First-principles data

We ran DFT (r2SCAN) on the (001) surface of In3Al8BiSb12 (P1) and found that its specific surface energy is 0.47 J m-2.